Calculated properties

1. zinc-blende GaP (space group F-43m), H on P's site, neutral, H relaxed off the site, like an interstitial beside a vacancy: r²SCAN on-site force constant of H along the softest direction 1.8 eV/Å², intermediate principal on-site spring constant k_mid of hydrogen 2.2 eV/Å², on-site force constant of H along the stiffest direction 2.9 eV/Å²